Calculated properties

According to r2SCAN, KNa2Sb (space group Fm-3m, cubic) has an enthalpy of formation of -0.59 eV/atom.
At the r2SCAN level, CsNa3O2 (space group R3m, rhombohedral) shows a ρ_calc of 3.37 g/cm3 and an E_coh per atom of 2.84 eV/atom.
According to PBE, PdCu7 (111) (space group Fm-3m, cubic) has a specific surface energy of 1.32 J/m2.
According to r2SCAN, Li2SiO3 (space group C222_1, orthorhombic) has a calculated band gap volume deformation potential of -5.72 eV, a band gap pressure coefficient of 65.9 meV per GPa and a calculated derivative of the smallest direct bandgap with respect to ln V of -5.81 eV.
At the PBEsol ΔSCF level, SrIF (space group P4/nmm) shows a ΔE_Stokes(Ce³⁺) of 0.14 eV and a Ce³⁺ 5d level depth below the CBM of 1.65 eV.
At the r2SCAN level, BaGdPt2 (space group Pmn21) shows an enthalpy of formation of -1.04 eV/atom.
At the PBEsol level, Si: silicon with 2 B and 1 N added, and 2 Si removed, in charge state −1, structure a050c0 shows an energy referenced to the starting point of -1.90 eV.
According to HSE06, Na2SrGeO4 (space group P-42_1c, tetragonal) has a calculated smallest direct gap of 5.17 eV.
According to r2SCAN, Be71Al (space group P-62m, hexagonal) has a ρ_calc of 1.91 g/cm3, a ΔE vs. competing phases of 21 meV atom⁻¹, an E_coh per atom of 3.78 eV/atom and a N(EF) of 0.05 per eV per atom.
At the r²SCAN+rVV10 level, scheelite SrWO4 (114) (space group I4_1/a, tetragonal) shows a specific surface energy of 0.82 J/m2.
At the r²SCAN+rVV10 level, Li2MgGeSe4 (space group Pmn2_1, orthorhombic) shows a V/N of 23.9 Å^3/atom.
According to a learned potential, on slabs that it relaxed and DFT didn't, Ir5In2GeB2 (space group P4/mbm) has an area-weighted surface energy of the Wulff shape (MLIP-relaxed slabs, no DFT relaxation) of 1.45 J/m2, a percentage area of the dominant form in the equilibrium habit, from slabs optimised with a machine-learned interatomic potential and not DFT of 30 %, a Wulff shape flatness (MLIP-relaxed slabs, no DFT relaxation) of 1, an equilibrium crystal shape (ECS) elongation from MLFF-relaxed slabs without DFT relaxation of 1 and a Wulff shape sphericity (MLIP-relaxed slabs, no DFT relaxation) of 0.96.